Calculated properties

Compound & System & Functional & Remark & Energy change from the bare film (per pair of charges put on the faces, taking up HF and giving off H2O, negative if favorable) [eV] & Change in ionisation energy from the bare film (from the bulk band edge, mean of both faces) [eV] \\
\hline
polar o-phase (Pca21) Hf$_{0.5}$Zr$_{0.5}$O$_{2}$ (011) film with 6 layers of metal ions and vacuum on both sides & polar c axis, alternating Hf/Zr planes, 1 × (F⁻ added to the positive face, O → F on the negative face) per 37 Å² surface cell & one-shot HSE06 on r2SCAN+rVV10 orbitals and geometries & not checked against measurements; the bare film is only metastable & -4.011 & 0.70 \\